DFT results

| compound | case | theory | remark | result |
|---|---|---|---|---|
| MoO(N(CH₃)₂)* → Mo(N(CH₃)₂)* + O* on Mo(110) | - | harmonic transition-state theory on rev-vdW-DF2 | this method missed its lab check on barriers; no saddle, as the path falls straight to the products | log10 of the forward rate constant in s⁻¹ (200 °C) 8.4; log10 of the forward rate constant in s⁻¹ (300 °C) 9.2; log10 of the forward rate constant in s⁻¹ (400 °C) 9.7; log10 of the backward rate constant in s⁻¹ (300 °C, per site at unit coverages) 9.4 |
| Langmuir–Hinshelwood step HI* + O* → OH* + I* on the (0001) surface of Ru precovered with 11.8 O per nm² | surface cell area 1.02 nm² | harmonic transition-state theory on rev-vdW-DF2 | this method missed its lab check on clean surfaces' barriers | log10 of the forward rate constant in s⁻¹ (200 °C, per site at unit coverages) 9.0; log10 of the forward rate constant in s⁻¹ (300 °C, per site at unit coverages) 9.6; log10 of the forward rate constant in s⁻¹ (400 °C, per site at unit coverages) 10.0; log10 of the backward rate constant in s⁻¹ (300 °C, per site at unit coverages) 0.9 |